First-principles data

Within r2SCAN with a full core hole, an O atom (neighbours Zn at 2.06 Å (which has 4 O), In at 2.13 Å (5 O), In at 2.13 Å (5 O), In at 2.19 Å (6 O)) in amorphous In-Ga-Zn oxide (In:Ga:Zn = 2:2:1) (defect-free, quenched sample 5, 1 eV broadening, energy scale calibrated to ZnO's measured peak) (remark: not checked against measurements; a learned potential made the glass) is found to have a σ_peak (O K-edge absorption, 1st of 2 peaks) of 1.17 Mb and a maximum cross-section σ_max of O K-edge absorption peak 2 of 2 of 0.85 Mb.

Within r2SCAN with half a core hole, an O atom (neighbours In at 2.10 Å (which has 6 O), In at 2.11 Å (6 O), In at 2.23 Å (6 O), In at 2.32 Å (6 O)) in In2O3 (amorphous) (defect-free quenched configuration #5, spectral broadening 1 eV, measured ZnO peak used as the energy calibration standard) (remark: not checked against measurements; a learned potential made the glass) is found to have a σ_peak (O K-edge absorption, 1st of 2 peaks) of 0.96 Mb and a maximum cross-section σ_max of O K-edge absorption peak 2 of 2 of 1.22 Mb.

Within LAK with a full core hole on r2SCAN geometries, an O atom (of a hydroxyl; neighbours In at 2.27 Å (which has 5 O), In at 2.28 Å (5 O), In at 2.29 Å (6 O); H at 0.967 Å; 0.97 Å from the defect) at interstitial H (charge +1; as a hydroxyl; nearest metals In at 2.5 Å, Ga at 2.6 Å, In at 2.7 Å, In at 2.7 Å and In at 2.7 Å) in amorphous indium gallium zinc oxide with an atomic ratio of In:Ga:Zn = 3:1:1 (broadening = 1 eV, energy calibrated to expt. ZnO peak) (remark: not checked against measurements; a learned potential made the glass) is found to have a σ_peak (O K-edge absorption, 1st of 3 peaks) of 1.33 Mb, a maximum cross-section σ_max of O K-edge absorption peak 2 of 3 of 0.91 Mb and an O K-edge XAS peak height (absolute cross section, 3rd of 3 peaks) of 0.65 Mb.

An O atom (neighbours Zn at 2.02 Å (which has 5 O), In at 2.12 Å (6 O), In at 2.12 Å (5 O), In at 2.33 Å (6 O)) in amorphous In-Ga-Zn oxide (In:Ga:Zn = 10:1:1) (defect-free, quenched sample 5, 1 eV broadening, energy scale calibrated to ZnO's measured peak) was studied in LAK with a full core hole on r2SCAN geometries (remark: not checked against measurements; a learned potential made the glass), where its σ_peak (O K-edge absorption, 1st of 3 peaks) equals 0.74 Mb, its maximum cross-section σ_max of O K-edge absorption peak 2 of 3 equals 0.96 Mb and its O K-edge XAS peak height (absolute cross section, 3rd of 3 peaks) equals 0.33 Mb.

Within LAK with a full core hole on r2SCAN geometries, an O atom (neighbours Ga at 1.83 Å (which has 4 O), Ga at 1.84 Å (4 O), Zn at 1.97 Å (4 O)) in non-crystalline Ga-Zn oxide of metal composition Ga:Zn = 1:2 (defect-free quenched configuration #2, spectral broadening 1 eV, measured ZnO peak used as the energy calibration standard) (remark: not checked against measurements; a learned potential made the glass) is found to have a σ_peak (O K-edge absorption, 1st of 4 peaks) of 1.04 Mb, a maximum cross-section σ_max of O K-edge absorption peak 2 of 4 of 0.94 Mb, an O K-edge XAS peak height (absolute cross section, 3rd of 4 peaks) of 0.48 Mb and a σ_abs at the 4th of 4 O K-edge maxima of 0.47 Mb.

Within r2SCAN with half a core hole, an O atom (neighbours Zn at 1.98 Å (which has 4 O), Zn at 1.99 Å (4 O), Zn at 2.02 Å (4 O), In at 2.15 Å (5 O)) in non-crystalline In-Zn oxide of metal composition In:Zn = 1:2 (defect-free quenched configuration #4, spectral broadening 1 eV, measured ZnO peak used as the energy calibration standard) (remark: not checked against measurements; a learned potential made the glass) is found to have an O K-edge XANES peak cross-section (only peak) of 1.16 Mb.

Within r2SCAN with half a core hole, an O atom (neighbours Ga at 1.89 Å (which has 4 O), Ga at 1.90 Å (4 O), Ga at 1.96 Å (4 O)) in non-crystalline Ga-Zn oxide of metal composition Ga:Zn = 5:1 (defect-free quenched configuration #4, spectral broadening 1 eV, measured ZnO peak used as the energy calibration standard) (remark: not checked against measurements; a learned potential made the glass) is found to have a σ_peak (O K-edge absorption, 1st of 3 peaks) of 1.28 Mb, a maximum cross-section σ_max of O K-edge absorption peak 2 of 3 of 1.01 Mb and an O K-edge XAS peak height (absolute cross section, 3rd of 3 peaks) of 0.84 Mb.

Within LAK with a full core hole on r2SCAN geometries, an O atom (of a hydroxyl; neighbours Ga at 1.97 Å (which has 5 O), In at 2.22 Å (6 O), In at 2.47 Å (6 O); H at 0.975 Å; 0.97 Å from the defect) at interstitial H (charge +1; as a hydroxyl; nearest metals Ga at 2.4 Å, In at 2.6 Å, Ga at 2.7 Å, Ga at 2.7 Å and In at 3.2 Å) in amorphous In-Ga-Zn oxide (In:Ga:Zn = 3:2:1) (1 eV broadening, energy scale calibrated to ZnO's measured peak) (remark: not checked against measurements; a learned potential made the glass) is found to have a σ_peak (O K-edge absorption, 1st of 2 peaks) of 1.27 Mb and a maximum cross-section σ_max of O K-edge absorption peak 2 of 2 of 0.86 Mb.